Computed values

[SevenNet-l3i5 (machine-learned potential)] ZrO2 (#29), neutral Zr vacancy, 24-atom cell, O-rich: defect formation energy = 5.3 eV
[r²SCAN+D3(BJ)] BiCaS2F (#129), sheet, 2 layers: IP = 5.0 eV
[PBEsol] SnGeN2 (Ima2), (010) surface, 3.8 Å film: calculated bandgap energy = 0.9 eV
[PBEsol] SnGeBi2Sb2Te8 (#12) (remark: doubtful: it includes the strain energy of another functional's geometry): SnBiSbTe4–GeBiSbTe4 mixing energy (C2/m endmembers as reference) = 1.094 meV atom⁻¹